formula  symmetry  case  functional  remark  result
amorphous InGaZnO4  -  In atom (bonded to 6 O at 2.06 to 2.33 Å), defect-free, quenched sample 8  LAK on r2SCAN geometries  such values missed their lab check, which had only other elements; a learned potential made the glass  ¹¹⁵In quadrupolar coupling constant C_Q -241 MHz
P42/nmc-phase Hf<sub>0.5</sub>Zr<sub>0.5</sub>O<sub>2</sub> whose cation sites are 6.25% Al and whose O sites are 1.56% vacant, the vacancies compensating the dopant  -  fully relaxed, single Hf<sub>15</sub>Zr<sub>15</sub>Al<sub>2</sub>O<sub>63</sub> SQS  r2SCAN+rVV10  -  volume per cation site 33.06 Å3
amorphous In-Ga-Zn-O (In:Ga:Zn = 4:2:3)  -  O atom (bonded to 1 In and 2 Zn at 1.91 to 2.13 Å), pristine, quenched model 4  LAK on r2SCAN geometries  such values missed their lab check; a learned potential made the glass  ¹⁷O NMR quadrupolar coupling parameter C_Q 3.79 MHz
pair of neutral Ge and Ba atoms in vacuum  -  spin-polarized (unrestricted), lowest state found  scalar-relativistic r2SCAN  -  ⟨S^2⟩ at 1.3 Å separation 0.00; ⟨S^2⟩ at 1.4 Å separation 0.00; ⟨S^2⟩ at 1.5 Å separation 0.00; ⟨S^2⟩ at 1.6 Å separation 0.00; ⟨S^2⟩ at 1.8 Å separation 0.00; ⟨S^2⟩ at 2 Å separation 0.00
3-cation-layer free-standing (0001) slab of hexagonal wurtzite AlN (P63mc)  -  2×2 cell, with 1 × (N³⁻ added on the positive face and N³⁻ taken off on the negative face) per 33 Å² cell  r2SCAN+rVV10  not checked against measurements  average bond length of 3-fold coordinated N at the negative polar surface 1.79 Å; avg. N Bader charge (bound to 3 cations, negative polar face) -2.31 e
atomic H adsorbed on Rh(211) precovered with 7.5 O per nm²  -  1.07 nm² cell  r2SCAN+rVV10//rev-vdW-DF2  the same calculation in rev-vdW-DF2 missed its lab check on clean surfaces; the slab's lower magnetic state isn't used  formation energy referenced to gas-phase H<sub>2</sub> -0.44 eV; ΔE<sub>ads</sub> relative to the clean surface (positive = weaker adsorption) 0.24 eV
hydroxylated monoclinic HfO<sub>2</sub>(-111) slab with a terminal OH density of 2.3 nm⁻² and a bridging OH density of 2.3 nm⁻²  -  aniline adsorbed, surface cell area 1.31 nm²  transition-state theory on HSE06-D3(BJ)//r2SCAN+rVV10  not checked against measurements  Arrhenius activation energy for molecular desorption (250 °C) 1.64 eV; common logarithm of k<sub>des</sub> in s⁻¹ for the molecularly adsorbed species leaving intact at 150 °C -1.4; common logarithm of k<sub>des</sub> in s⁻¹ for the molecularly adsorbed species leaving intact at 250 °C 2.3; common logarithm of k<sub>des</sub> in s⁻¹ for the molecularly adsorbed species leaving intact at 350 °C 4.8; common logarithm of k<sub>des</sub> in s⁻¹ for the molecularly adsorbed species leaving intact at 450 °C 6.6
interstitial Hf inside the layer in free-standing monolayer 1T-HfSe2  -  -  HSE  the same atoms are lower as another defect; such sites, shapes and spins missed their lab check  spin magnetic moment per supercell, charge state +2 0.0 μ_B; spin magnetic moment per supercell, charge state +1 1 μ_B
polar orthorhombic (Pca21) Hf0.5Zr0.5O2 with La on 3.12% of the cation sites, Ga on 3.12% of the cation sites and compensating vacancies on 1.56% of the O sites  -  stress-free, one quasi-random Hf15Zr15LaGaO63 cell, uniform polarization reversal with the polar and spacer layers swapping roles  r2SCAN+rVV10  -  mean displacement of the anion sublattice relative to the cation sublattice 0.520 Å; path-averaged dynamical charge of the anion -1.96 e
rhombohedral BaTiO<sub>3</sub>  -  As atom occupying a Ba lattice site  r²SCAN  -  shortest As–O bond length, q = +3 1.77 Å; arsenic displacement from the lattice site in the +3 charge state 1.42 Å; shortest As–O bond length, q = +1 1.84 Å; arsenic displacement from the lattice site in the +1 charge state 1.00 Å
WSi<sub>2</sub>  No. 139  C11b structure, (110)[1-11] shear, all other stress components relaxed  r²SCAN  -  d(W–Si) of the most stretched bond at shear strain γ = 17.5% 2.825 Å; d(W–Si) of the most stretched bond at shear strain γ = 21% 2.887 Å; d(W–Si) of the most stretched bond at shear strain γ = 24.5% 2.954 Å; d(W–Si) of the most stretched bond at shear strain γ = 28% 3.027 Å
intermediate in the aqueous cleavage of the Si-O bond of Si(CH2CH2CF3)(OH)2-OSiH3 (a cluster model of a low-k film or a silane's monolayer) by F⁻  -  3 further explicit waters, etchant at 1 mol/L, associative path; at this point: adduct  B3LYP-D4/C-PCM  -  Si–O_LG distance (LG: leaving group) 1.788 Å; d(Si–F) of the new bond 1.759 Å; angle subtended at the central atom by the added group and the leaving group 174 °
single-silanol-terminated (101) surface of α-cristobalite SiO<sub>2</sub> with a hydroxyl density of 4.9 nm⁻²  -  etch step (*O)3TiF + HF(g) + H2O(g) → (*O)2TiF2···*OH + H2O(g) (HF adding across the Ti-O back bond, with H2O as the proton's relay; Ti in place of the reacting Si atom), cell area 1.63 nm²  rev-vdW-DF2//r2SCAN+rVV10  not checked against measurements  E<sub>rxn</sub> (non-interacting products minus non-interacting reactants) -0.55 eV; ΔE<sub>rxn</sub> (separated reactants → separated products, best site found) -0.86 eV; energy of the adsorbed products relative to the separated reactants -1.35 eV
Σ3(22-1)/(001)[1-10] asymmetric tilt GB in diamond cubic C  -  -  r²SCAN  not checked against measurements; a lower structure may exist  σ<sub>GB</sub> (grain boundary energy) 3.608 J m-2; excess volume normalized by grain boundary area 0.16 Å
HfCp(NMe2)3 adsorbed on amorphous Si2N2O with 1.7 NH2, 3.4 OH and 3.4 NH per nm²  -  coverage 0.85 per nm², intact  r2SCAN+rVV10  one small patch, and a learned potential made the glass; the surface is metastable, as it has a lower form  Bader charge on the adsorbate (net, positive for electron loss) 0.02 e; adsorption-induced change in vacuum level, ΔE<sub>vac</sub> -0.03 eV
pair of neutral O and Pt atoms in vacuum  -  head-on impact, CM-frame energies, lowest electronic state obtained  scalar-relativistic MP2  not checked against measurements  internuclear separation at closest approach for E = 300 eV 0.688 Å; internuclear separation at closest approach for E = 1000 eV 0.4898 Å; internuclear separation at closest approach for E = 3000 eV 0.3316 Å
cleavage of hydrogen from surface-bound CH<sub>2</sub>NH, with CHNH and H both staying adsorbed, on TaSi<sub>2</sub>(10-12) terminated by silicon  -  -  optB88-vdW//rev-vdW-DF2  not checked against measurements; the surface itself rearranges  reaction energy with each species adsorbed separately 0.22 eV
SiH3SiH2 adsorbed on Si-terminated C54-TiSi2(111) precovered with 4.4 CH3CH(CH3)O per nm²  -  1.36 nm² cell  RPBE//rev-vdW-DF2  the same calculation in rev-vdW-DF2 missed its lab check on clean surfaces; the surface itself rearranges; the layer rearranges into a higher form than its reference, and a lower one may exist; an adsorbed state may be short-lived; the layer has a lower arrangement that the search missed; the search may have missed a lower arrangement of the layer  formation energy w.r.t. SiH<sub>4</sub>(g) + H<sub>2</sub>(g) 2.03 eV; ΔE<sub>ads</sub> relative to the clean surface (positive = weaker adsorption) 1.91 eV
pristine Ru(0001) compared to a-SiO<sub>2</sub> with a surface OH density of 4.1 per nm²  -  initial uptake of tricarbonyl(trimethylenemethane)ruthenium after the inhibitor benzotriazole (100 Pa; a layer with a one-molecule gap in each cell wherever it stays), precursor partial pressure 10 Pa  transition-state theory on r2SCAN+rVV10 (no better than guessing on published processes)  this method missed its lab check on sticking probabilities; first steps on ideal surfaces, not a film's selectivity; one patch of a glass that a learned potential made; the reference surface relaxed to a lower form; the slab has a lower form; this approach missed its lab check on selectivity; uptake on Ru(0001) may be too high; uptake on SiO2 may be too low  log10 of the uptake selectivity for Ru(0001) over SiO<sub>2</sub> (ratio of rates) at 150 °C 7.6; log10 of the uptake selectivity for Ru(0001) over SiO<sub>2</sub> (ratio of rates) at 250 °C 13.0
GaAs (F-43m) with a substitutional bismuth concentration of 1.4×10²¹ cm⁻³ (6.25% of the arsenic sublattice)  -  neutral dopants arranged periodically, fixed undoped r2SCAN cell, without spin-orbit interaction  r²SCAN  not checked against measurements  conduction band velocity normalized to the undoped band's at the level one electron per dopant would reach (corrected for the dopant array's band folding) 1.02; conduction-band spectral weight after unfolding, at the energy one electron per impurity atom would reach 95 %; Bi-derived fraction of the conduction band (CB) at the nominal Fermi level for one electron per impurity 2.1 %; contribution of the replaced host atom to the conduction band before doping, at the Fermi level for one electron per dopant 2.4 %
InMe3 adsorbed on amorphous Al2O3 with 7.2 F per nm²  -  coverage 0.90 per nm², reacted: split into InC2H6 (on F) and CH3 (on Al), 1 In-C bond opened  ωB97M-V//r2SCAN+rVV10  not checked against measurements; one small patch, and a learned potential made the glass; the surface is metastable, as it has a lower form; other products may be lower  E<sub>ads</sub> for reactive adsorption from the gas phase (negative if exothermic) -1.82 eV
gaseous Ge(OH)  -  name: hydroxogermanium  ωB97M-V without VV10//ωB97X-D3(BJ)  not checked against measurements  mean static electronic polarisability 6.41 Å3
bare rutile-phase TiO<sub>2</sub> (110) substrate  -  O atom (in ClMoO2; bonded to Mo, and to Ti of the surface) of the adsorbed product of the step MoO2Cl2 → MoO2Cl* + Cl*, coverage 0.87 × 10¹⁴ cm⁻²  PBEsol ΔSCF on r2SCAN+rVV10 geometries  its lab check passed, but had no case like this; the product may have lower forms  O 1s BE (vs. E<sub>vac</sub> of the adsorbate-free surface, one-point calibration to experiment) 536.31 eV; O 1s core-level shift with respect to the substrate line 0.20 eV
gaseous Ir(CO)3  -  name: tricarbonyliridium  ωB97M-V//ωB97X-D3(BJ)  not checked against measurements  first vertical ionization energy 7.88 eV; adiabatic ionization energy 7.53 eV; vertical EA 1.81 eV; electron affinity (adiabatic) 2.43 eV; anion VDE 3.16 eV
otherwise bare β2(2×4)-reconstructed GaAs(001) surface  -  reaction CH3* + H* → CH4(g) (recombinative desorption) at a threefold atom at the trench's edge and the dimer atom that it bears (Ga-CH3 and As-H), 2.55 nm² supercell  rev-vdW-DF2//r2SCAN+rVV10  r2SCAN+rVV10 missed its lab check on barriers; a higher saddle may lie on the way; the surface rearranged as it relaxed  ΔE‡ 1.63 eV; energy barrier of the reverse surface reaction, from adsorbed products 1.96 eV
gas-phase reaction CH3C(O)OH + SiH(NH2)3 → H2 + Si(NH2)3(OC(O)(CH3))  -  second reactant: a molecular model of a hydride on nitride; surface modeled: silicon nitride  PW6B95-D3(BJ)//ωB97X-D3(BJ)  not checked against measurements  heat of reaction ΔH at 298 K -107.9 kJ mol⁻¹
the gas-phase ion-pair formation e⁻ + CH2NMe2 → MeN=CH2⁺ + CH3⁻ + e⁻  -  parent molecule: dimethylaminomethyl radical  PBE0-D3(BJ)//ωB97X-D3(BJ)  not checked against measurements  thermodynamic threshold (T = 0 K) 9.90 eV
post-reaction complex of the ligand exchange WF<sub>6</sub> + Zn(C<sub>2</sub>H<sub>5</sub>)<sub>2</sub> → W(C<sub>2</sub>H<sub>5</sub>)F<sub>5</sub> + Zn(C<sub>2</sub>H<sub>5</sub>)F in the gas phase  -  singlet spin state  ωB97M-V//ωB97X-D3(BJ)  not checked against measurements  ΔH(298 K) relative to separated reactants -64.0 kJ mol⁻¹
an extra K atom in amorphous La2Si2O7  -  charge +1, mean over cells  RPA on r2SCAN's orbitals  not checked against measurements; a learned potential made the glass; from 1 of 2 cells  shift relative to r2SCAN in the migration barrier over 10 Å from the lowest site 0.03 eV
Al<sub>3</sub>Sc (L12, Cu3Au structure type), Σ5 (210)[001] symmetric tilt GB, W on Al site  -  1.12 nm² per solute atom  RPBE  not checked against measurements  Rice-Wang change in cleavage work per impurity atom (negative when embrittling), impurity at its minimum-energy site on either cleaved surface 0.51 eV
OH⁻ formation from Hf(OH)<sub>2</sub> by gas-phase DEA with loss of neutral Hf(OH)  -  -  CCSD(T)//ωB97X-D3(BJ)  not checked against measurements  thermodynamic threshold (T = 0 K) 3.89 eV
rutile-structured TiO<sub>2</sub>  -  pseudomorphic (111) layer on MoO<sub>2</sub>, SG C2/c, ideal rutile axes a ≤ b  PBEsol on r2SCAN+rVV10 geometries  not checked against measurements  average Born effective charge of Ti along the a axis 5.46 e; average Ti Born charge Z* parallel to b 5.46 e; average Born effective charge of Ti along the c axis 7.32 e; average Born effective charge of O along the a axis -2.73 e; average O Born charge Z* parallel to b -2.73 e; average Born effective charge of O along the c axis -3.66 e